crystal, symmetry, functional, NN Np–S separation [Å], NN Pm–S separation [Å], NN Rb–S separation [Å]
Rb2Pm2NpS6, "C2/m, #12", r2SCAN+rVV10, 2.70, 2.82, 3.34